{"formula": "(0001) LaF3 surface", "case": "ligand transfer F* + SiCl4 → Cl* + SiFCl3, which hands Cl to a top La atom (originally bonded to 9 F; already with 2 Cl in place of as many F), periodic surface cell, 1.33 nm² in area", "xc": "RPBE//r²SCAN+rVV10", "remark": "not checked against measurements", "binding energy of the reactant on the surface before reaction (negative if bound) [eV]": 0.40}
{"formula": "a free-standing (111) film of 2 cation layers cut from cubic (Fm-3m) HfO2", "case": "bare", "xc": "one-shot HSE06 on r²SCAN+rVV10 orbitals and geometries", "remark": "not checked against measurements", "specific surface energy (mean of both faces) [J m-2]": 0.95, "E_rel (reference: bulk monoclinic P21/c) [meV per cation]": 890.7, "energy of the parent bulk crystal relative to the bulk monoclinic (P21/c) phase [meV per cation]": 238.1}
{"formula": "pseudomorphic palladium on a bare TiN (111) surface terminated by titanium", "xc": "GGA-PBEsol", "remark": "the same calculation in r2SCAN+rVV10 missed its lab check on wetting; the slab's magnetism may be an artefact", "wetting energy per atom for monolayer 1 (relative to unstrained bulk metal, negative if wetting is favorable) [eV]": -1.09, "layer 2 addition energy per atom, relative to the equilibrium bulk metal [eV]": 0.38, "layer 3 addition energy per atom, relative to the equilibrium bulk metal [eV]": 0.24, "excess surface energy of the monolayer-covered substrate over the bare substrate, bulk-metal reference [J m-2]": -2.27, "per-atom atomization energy of the first adsorbed monolayer, to free atoms and the bare substrate [eV]": 5.54}
{"formula": "zircon-type hafnium silicate", "case": "N(O)-V(O) complex, charge +2, spin 1/2, about Cs symmetry, nucleus: O with 1 Si at 1.63 Å and 2 Hf at 2.14 to 2.19 Å, 2.95 Å from the atom with the most spin, mean of 2 alike", "xc": "DD-PBE0 on HSE06 geometries", "remark": "the sign means little, as η is near 1", "¹⁷O NQCC [MHz]": -2.67}
{"formula": "solid Nb(acac)(OMe)2Cl2", "case": "molecular crystal, space group P21/c, 4 formula units per primitive cell", "xc": "PBE0-D4//rev-vdW-DF2", "remark": "the same calculation in rev-vdW-DF2 missed its lab check on differences between like compounds", "electronic energy change on sublimation (no vibrational terms) [kJ/mol]": 106.1, "ΔH_sub(298 K) estimated as ΔE_static − 2RT [kJ/mol]": 101.1, "D4 vdW part of the vibrationless sublimation energy [kJ/mol]": 91.0}
{"formula": "gas-phase dissociative electron attachment e⁻ + ZnEt(SH) → Zn(SH) + C2H5⁻", "xc": "r²SCAN-D4//ωB97X-D3(BJ)", "remark": "not checked against measurements", "thermochemical threshold Eth(0 K) [eV]": 3.09}
{"formula": "reaction Ti(CH3CH(CH3)O)4* + H* → Ti(CH3CH(CH3)O)3* + CH3CH(CH3)OH* on Si-terminated C54-TiSi2(111)", "xc": "RPBE//rev-vdW-DF2", "remark": "this method puts whole depositions too far uphill", "ΔrE for separately adsorbed species [eV]": 0.10}
{"formula": "fluorinated α-Al2O3(0001), with 15.3 F per nm²", "case": "ligand transfer F* + NbCl5 → Cl* + NbFCl4, which hands Cl to a top Al atom (originally bonded to 3 O and 3 F), 1.37 nm² cell", "xc": "RPBE//r²SCAN+rVV10", "remark": "r2SCAN+rVV10 missed its lab check on barriers; a surface atom is also pulled from its site; the products lie above the transition state; the saddle covers only part of the step", "Ea from the adsorbed state [eV]": 1.98, "transition-state energy relative to the separated reactants [eV]": 2.33}